{"formula": "α-cristobalite SiO2(101) with 4.9 single silanols per nm²", "case": "Cl atom (bonded to In; accepting an H bond from O; one of 3 alike) of intact adsorbed InCl3, coverage 0.61 per nm²", "xc": "r²SCAN+rVV10", "length of the Cl–In bond [Å]": 2.35, "d(H···A) of the H-bond accepted from O [Å]": 2.25, "height z (z = 0 at the top heavy atom of the adsorbate-free surface) [Å]": 2.3}
{"formula": "(2×2)-O/Ru(0001) (0.25 ML, hcp hollow)", "case": "Cl atom (bonded to In) of intact adsorbed InCl3, surface coverage 0.99 nm⁻²", "xc": "r²SCAN+rVV10", "remark": "partly dissociated, with a bond stretched by over 18%; at best metastable, as a reacted form is lower", "length of the Cl–In bond [Å]": 2.30, "height z (z = 0 at the top heavy atom of the adsorbate-free surface) [Å]": 3.4}
{"formula": "Si(100)-(2×1), with one H on each dimer atom", "case": "Cl atom (in Cl3In; bonded to In, and to Si of the surface) of reacted InCl3 (inserted into a surface Si-Si bond), coverage 0.85 per nm²", "xc": "r²SCAN+rVV10", "remark": "other products may be lower", "length of the Cl–In bond [Å]": 2.73, "Cl–Si(surf) bond length [Å]": 2.12, "height z (z = 0 at the top heavy atom of the adsorbate-free surface) [Å]": 2.0}
{"formula": "amorphous InGaZnO₄ surface at a coverage of 6.9 OH per nm²", "case": "Cl atom (bonded to In; accepting an H bond from O; one of 2 alike) of intact adsorbed InCl3, surface coverage 0.86 nm⁻²", "xc": "r²SCAN+rVV10", "remark": "one small patch, and a learned potential made the glass; the surface is metastable, as it has a lower form; partly dissociated, with a bond stretched by over 18%; a bond of the surface opens", "length of the Cl–In bond [Å]": 2.36, "d(H···A) of the H-bond accepted from O [Å]": 2.33, "height z (z = 0 at the top heavy atom of the adsorbate-free surface) [Å]": 1.2}